Calculated properties

Within r2SCAN, Ti6Al3CN2 in C2/m, No. 12 (remark: without LO-TO splitting) is found to have a highest zone-center phonon frequency of 683 cm-1. ZrAuGa in F-43m, No. 216 was studied in PBEsol (remark: doubtful), where its hole mass (harmonic mean over directions) equals 0.273 m_e.